First-principles data

crystal  space group  functional  permittivity at 633 nm (ε1)  permittivity at 633 nm (ε2)
PtAg6  R-3m  DFT-r2SCAN  -12  9.0
Zr2TiAuN  P4/mmm, #123  DFT-r2SCAN  2.5  21
Y3Ni4In4  Immm, #71  DFT-r2SCAN  -2.4  18
PdIn3Sn  C2/m, #12  DFT-r2SCAN  -21  25
ordered Hf0.5Zr1.5SnN  P3m1, #156  DFT-r2SCAN  2.9  18
LaCu6In6  Immm  DFT-r2SCAN  -9.7  32
BaMo3Te3  P63/m, #176  r2SCAN+rVV10  16  7.9
SrMg2  Fd-3m  DFT-r2SCAN  -13  6.0
Zr2Rh4In3  C2/m  DFT-r2SCAN  7.6  21
Ti2RhCu  I4/mmm, #139  DFT-r2SCAN  -2.4  14
La3RuCu  C2/m  DFT-r2SCAN  -1.1  24
Sc6SnS4  Cmcm, #63  DFT-r2SCAN  -5.9  7.3
RhPt3Sn2  Pmc21, #26  DFT-r2SCAN  -2.3  21
Ba6PdPtIn  P312, #149  DFT-r2SCAN  -7.0  9.6
La2Y2Si2O  I4/mmm, #139  DFT-r2SCAN  3.5  15
Ta2Ni3Ir3  Pmmm  DFT-r2SCAN  15  42
TaNbNiP  P21/m, #11  DFT-r2SCAN  5.3  24
Hf3PdPt2ZnIn2  Amm2, #38  DFT-r2SCAN  12  28
YAl  Pm-3m  DFT-r2SCAN  -1.7  33
Sr2PdPtIn4  Amm2, #38  DFT-r2SCAN  -1.4  15
SrNiSnAs  Cmcm, #63  DFT-r2SCAN  -0.14  15
La2Zn5Si  Cmcm, #63  DFT-r2SCAN  -0.14  23
AcC2  I4/mmm, #139  DFT-r2SCAN  -5.2  0.92
LaNiAs2  Cmcm, #63  DFT-r2SCAN  3.0  18